Calculated properties

When an S atom (in OS; bonded to O, and to 2 Ru of the surface) of reacted SOCl2 (split into OS (on Ru) and 2 × Cl (on Ru)) on O-precovered Ru(0001) (0.25 ML, hcp sites, 2×2) (coverage 0.99 per nm²) is calculated with RPBE ΔSCF on r²SCAN+rVV10 geometries (remark: not checked against measurements; other products may be lower), the S 2p3/2 XPS chemical shift with respect to S bound to O and 2 Cl in gas-phase SOCl2, aligned to the vacuum level by adding the adsorbate-free surface's work function is -6.13 eV. We ran r²SCAN on an O atom (bonded to 1 In, 1 Ga and 1 Zn; 2.62 Å from the defect) at an O vacancy (charge +2; the missing O was bonded to 2 In and 2 Zn; nearest metals In at 2.0 Å, In at 2.2 Å, Zn at 2.7 Å, Zn at 3.2 Å and Zn at 3.7 Å) in amorphous mixed oxide of indium, gallium and zinc in the atomic proportions 1:3:2 (remark: not checked against measurements; a learned potential made the glass; without the cell's charged background, about 0.2 eV higher per unit of positive charge; with the core hole its sign may differ) and found that its initial-state O 1s core-level shift (CLS) from the mean O binding energy in the defect-free film is 0.37 eV and its initial-state O 1s core-level shift (CLS) from the same atom's binding energy in the pristine structure is 0.36 eV. We ran PBEsol on HSE06 geometries on a zinc vacancy neighboring a hydrogen interstitial defect in GaInO4Zn in P2/m (Ga and Zn ordered in rows, charge 0, spin 1/2, about C1 symmetry, nucleus: In with 6 O at 2.14 to 2.24 Å, 3.08 Å from the atom with the most spin) (remark: this charge is never the stable one) and found that its ¹¹⁵In nuclear quadrupole coupling constant is 179 MHz and its integrated spin magnetization in the atom's Voronoi volume is -0.002 electrons. When an O atom (bonded to 2 In and 2 Zn; 3.56 Å from the defect) at an O vacancy holding two H (charge +2; as one H on metal and a hydroxyl; the missing O was bonded to 4 In; nearest metals In at 2.0 Å, In at 2.2 Å, In at 2.3 Å, In at 2.5 Å and Ga at 3.5 Å) in amorphous mixed oxide of indium, gallium and zinc in the atomic proportions 3:1:2 is calculated with HSE06 on r²SCAN geometries (remark: such values missed their lab check; a learned potential made the glass; includes a lasting rearrangement of the glass), the oxygen-17 quadrupolar coupling C_Q is 2.15 MHz. We ran CCSD(T)//ωB97X-D3(BJ) on the gas-phase DEA reaction AlCl(OH2) + e⁻ → Al(OH2) + Cl⁻ (remark: not checked against measurements; a structure keeps a stray imaginary mode) and found that its 0 K thermochemical threshold energy is 1.61 eV. When Co65Al35 in amorphous form (melt-quenched, begun with parallel moments) is calculated with LDA on PBEsol geometries (remark: one sample is partly crystalline; a learned potential made the glass), the mean size of an atom's magnetic moment is 0.51 μB and the largest size of an atom's magnetic moment is 1.39 μB. When the gas-phase reaction HfCpCl3 + SiF(OSiH3)3 → HfCl3F + Si(OSiH3)3(cyclo[CHCHCHCHCH]) (second reactant: a molecular model of a fluoride; surface modeled: silica) is calculated with transition-state theory with Eckart tunneling on PW6B95-D3(BJ)//ωB97X-D3(BJ) (remark: not checked against measurements), the log10 of the high-pressure-limit rate constant (cm³ molecule⁻¹ s⁻¹) at 100 °C is -41.0, the log10 of the high-pressure-limit rate constant (cm³ molecule⁻¹ s⁻¹) at 200 °C is -36.0, the log10 of the high-pressure-limit rate constant (cm³ molecule⁻¹ s⁻¹) at 300 °C is -32.7 and the log10 of the high-pressure-limit rate constant (cm³ molecule⁻¹ s⁻¹) at 400 °C is -30.3. When interstitial Ta in amorphous WSi2 (relaxed from the largest voids, mean over sites) is calculated with PBEsol on r²SCAN geometries (remark: not checked against measurements; a learned potential made the glass), the formation energy in the Ta-rich limit (bulk Ta reference) is -0.55 eV. We ran r²SCAN on antipolar orthorhombic (Pbca) HfO2 with Si on 12.5% of the cation sites, with the dopants filling adjacent cation planes in turn, normal to the polar phase's c axis (stress-free, Hf28Si4O64 cell) (remark: not checked against measurements) and found that its calculated VBM–CBM gap (counting any defect levels) is 4.5 eV. When gaseous MnO(OH)⁻ (anion of: hydroxooxomanganese) is calculated with ωB97M-V//ωB97X-D3(BJ), the 2S+1 (ground state) is 6. When Cu2LiP2Y in P-3m1 (r2SCAN structure) is calculated with LAK + Boltzmann transport with a constant relaxation time (remark: the same calculation in r2SCAN missed its lab check on Hall coefficients for a constant mean free path), the initial slope dρ_H/dB of the ordinary Hall resistivity for B ∥ a at 295 K (negative if electron-like) is -39.2 ×10⁻¹⁰ m³/C, the low-field ordinary Hall coefficient RH at 295 K for B ∥ c is 35.0 ×10⁻¹⁰ m³/C and the direction-averaged ordinary low-field Hall coefficient RH at 295 K (negative for electrons) is -14.5 ×10⁻¹⁰ m³/C. We ran r²SCAN on r²SCAN+rVV10 geometries on a free-standing (-111) film of 6 cation layers cut from monoclinic (P21/c) ZrO2 (bare, doped with 1 La for Zr and 1 interstitial H per 44 Å² cell, dopants in the second cation layer) (remark: the same calculation in r2SCAN+rVV10 missed its lab check) and found that its ΔE_seg referenced to the film's central layers (negative if exothermic) is -0.085 eV per La. We ran HSE06 on a regular Al-O bond near the interface of Al2O3 on As-terminated In0.5Ga0.5As(001) (1.0 Å into the amorphous Al2O3 from interface 1, the upper As-terminated (001) face of In0.5Ga0.5As against Al2O3, total charge 0, reaction: Al-O + H2O → Al-OH + H-O) (remark: one path at one site in one model; the bonds that change differ from those named; not checked against measurements) and found that its transition-state energy, ETS, with the bare neutral site and H2O in the gas phase as the energy zero is 1.53 eV and its EFS relative to neutral site + H2O(g) is -1.16 eV. When W on Ti's site in TiAl3 in I4/mmm (rich limits set by the pure elements or spontaneous vacancies, ignoring other compounds) is calculated with RPBE on r²SCAN geometries (remark: not checked against measurements), the solution energy of W under Ti-rich conditions, relative to bulk W is 0.73 eV and the solution energy of W under Al-rich conditions, relative to bulk W is -0.83 eV. We ran r²SCAN+rVV10 on wurtzite GaN ((0001) film at 0% biaxial strain) and found that its mean Z*⊥(Ga), perpendicular to c is 2.63 e, its average Born effective charge of Ga along the c axis is 2.77 e, its mean Z*⊥(N), perpendicular to c is -2.63 e and its average Born effective charge of N along the c axis is -2.77 e. We ran r²SCAN on an O atom (neighbours Ga at 1.85 Å (which has 3 O), Zn at 1.97 Å (4 O), Zn at 2.03 Å (4 O), Zn at 2.20 Å (5 O); 2.97 Å from the defect) at an O vacancy (charge +1; the missing O was bonded to 1 Ga and 3 Zn; nearest metals Ga at 1.5 Å, Zn at 1.9 Å, Zn at 2.2 Å, Zn at 2.3 Å and Zn at 3.4 Å) in amorphous oxide of Ga and Zn in the atomic ratio 1:5 (remark: not checked against measurements; a learned potential made the glass; this form is never the stable one in HSE06) and found that its one-third of the trace of the ¹⁷O hyperfine tensor is -24.4 MHz, its smallest-magnitude ¹⁷O A-tensor principal component is -9.7 MHz, its intermediate-magnitude principal value of the ¹⁷O hyperfine tensor is -10.0 MHz and its principal value of A(¹⁷O) with the largest magnitude is -53.6 MHz. When the etch step (*Ge)(*GeCl)(*Si)SiCl + HCl(g) → (*GeCl)(*Si)SiCl2 + *GeH (HCl breaking the Si-Ge back bond) on Si0.5Ge0.5(100) (2×1) reconstruction with one Cl on each atom of the dimers (1.22 nm² cell) is calculated with HSE06-D3(BJ)//r²SCAN+rVV10 (remark: not checked against measurements; one random arrangement of the alloy), the adsorption energy before reaction (negative if bound) is -0.17 eV and the reaction energy with the separated reactants as the zero of energy is 0.28 eV. We ran rev-vdW-DF2//r²SCAN+rVV10 on the reaction EtOH → OEt* + H* (by O-H scission; EtOH = ethanol) on hydroxylated (-111) surface of monoclinic ZrO2, with 4.5 bridging OH groups per nm² (1.33 nm² cell) (remark: not checked against measurements) and found that its ΔE_rxn (separated reactants → adsorbed products) is -0.86 eV. When the elementary step CH3CH2C* → CH3CHC* + H* on Si-terminated MoSi2(10-11) (hexagonal phase) is calculated with r²SCAN+rVV10//rev-vdW-DF2 (remark: the same calculation in rev-vdW-DF2 missed its lab check), the activation barrier relative to the adsorbed reactant is 0.38 eV. We ran r²SCAN+rVV10 on one bismuth atom on an unsupported, defect-free monolayer of 1H-WS2 (at the transition state for passing through) and found that its sheet deformation energy is 9.89 eV. When the reaction N-Zr(C5H5)(NMe2)2* + NH3 → N-Zr(C5H5)(NH2)(NMe2)* + HNMe2 (co-reactant's ligand exchange; following N-H* + ZrCp(NMe2)3 → N-Zr(C5H5)(NMe2)2* + HNMe2; the grafted Zr is bonded to one NH of the surface) on β-Si3N4(0001) with 6.0 NH2 and 6.0 NH per nm² (1.50 nm² cell) is calculated with r²SCAN+rVV10, the Bader charge on the reacting Zr atom in the transition state is 2.36 e and the Bader charge on the reacting H atom in the transition state is 0.49 e. We ran r²SCAN on Ag on Si's site in 3C-SiC in F-43m and found that its Q_Bader(Ag), q = 0 is 0.44 e and its Q_Bader(Ag), q = -1 is 0.39 e. When the reaction O-H* + MoO2Br2 → O-MoO2Br* + HBr on amorphous Al2O3 film surface with an areal OH density of 7.2/nm² (1.11 nm² cell, gas at 10 Pa) is calculated with transition-state theory on r²SCAN+rVV10 (remark: not checked against measurements; one patch of a glass that a learned potential made; other bonds change too; the slab has a lower form), the Arrhenius activation energy for desorption of the gaseous product at 250 °C is 0.43 eV, the log10 of the product desorption prefactor in s⁻¹ (250 °C) is 15.0 and the common logarithm of k_des in s⁻¹ for the volatile product at 250 °C is 10.8. We ran rev-vdW-DF2 on octafluorocyclobutane adsorbed on bare θ-TaN(0001), ending in Ta (coverage 1.12 per nm², intact) (remark: the same calculation in r2SCAN+rVV10 missed its lab check; the surface is metastable, as it has a lower form; at best metastable, as a reacted form is lower in r2SCAN+rVV10) and found that its electronic adsorption energy ΔE_ads, exothermic negative is -0.26 eV. When the gas-phase reaction MoO2Cl2(SMe2) → MoO2Cl2 + Me2S is calculated with r²SCAN-D4//PBE0-D3(BJ) (remark: this method missed its lab check), the ΔH_diss(298 K) of the bond is 58.0 kJ/mol. We ran RPBE//rev-vdW-DF2 on SiHCl2* → SiHCl* + Cl* on Co/Si-terminated CoSi2(110) (remark: not checked against measurements) and found that its energy change of the surface reaction, each species adsorbed on its own is 0.09 eV. When Hf2Pt3 in I4/mmm (r2SCAN structure) is calculated with PBEsol + Boltzmann transport with a constant mean free path (remark: the same calculation in r2SCAN missed its lab check; the lattice has imaginary phonons at 295 K in one or more functionals; a component's sign depends on the scattering that is assumed), the initial slope dρ_H/dB of the ordinary Hall resistivity for B ∥ a at 295 K (negative if electron-like) is 1.15 ×10⁻¹⁰ m³/C, the low-field ordinary Hall coefficient RH at 295 K for B ∥ c is -0.122 ×10⁻¹⁰ m³/C and the direction-averaged ordinary low-field Hall coefficient RH at 295 K (negative for electrons) is 0.725 ×10⁻¹⁰ m³/C. When a wurtzite AlN(0001) capacitor with shorted VN(001) electrodes (8 cation planes thick, rock-salt VN strained to fit the film, abrupt single-domain model) is calculated with PBEsol with a finer k-mesh on r²SCAN+rVV10 geometries (remark: the same calculation in r2SCAN+rVV10 missed its lab check; the electrode is strained by up to 7.3%; an electrode reconstructed; sensitive to spin; includes any change in the interface's bonding), the change in the interfacial barrier EC − EF on ferroelectric switching (P away from minus toward the electrode) is -0.12 eV. When gaseous MoCl(NCMe) (name: (acetonitrile)chloromolybdenum) is calculated with PBE0-D3(BJ)//ωB97X-D3(BJ) (remark: not checked against measurements; a ground state's spin is unsure), the first vertical ionization energy is 7.16 eV, the IP_ad is 6.82 eV, the electron affinity (vertical) is 0.30 eV and the electron affinity (adiabatic) is 0.82 eV. When a pair of neutral F and Y atoms in vacuum (lowest electronic state found, spin-unrestricted) is calculated with scalar-relativistic LDA (remark: unlike r2SCAN's), the net number of unpaired electrons at 0.3 Å is 2, the net number of unpaired electrons at 0.35 Å is 2, the net number of unpaired electrons at 0.4 Å is 2, the net number of unpaired electrons at 0.45 Å is 2, the net number of unpaired electrons at 0.5 Å is 2 and the net number of unpaired electrons at 0.6 Å is 2. When a pair of neutral Hf atoms in vacuum (lowest electronic state found, relative to the separate atoms) is calculated with scalar-relativistic PBE0 (remark: not checked against measurements; lacks spin-orbit coupling, which matters here), the E_int at R = 1.8 Å is 3.597 eV, the E_int at R = 2 Å is -0.286 eV and the E_int at R = 2.2 Å is -1.892 eV. We ran r²SCAN ΔSCF on HSE06 geometries on a C atom (bonded to 4 Si at 1.87 to 1.93 Å; 1.9 Å from the defect's centre; 1.3 Å into the 4H-SiC from the interface at the Si face (0001) of 4H-SiC) at a Si dangling bond (backed by three C) (charge 0; spin moment 1 μB; 0.7 Å into the 4H-SiC from the interface at the Si face (0001) of 4H-SiC) in a stack of nitrided SiO2 on the (0001) and (000-1) faces of 4H-SiC (remark: atoms' shifts narrowly missed their lab check; one small model of the interface; the mean of any spin-split line) and found that its change in the same atom's C 1s binding energy on introducing the defect is 0.03 eV.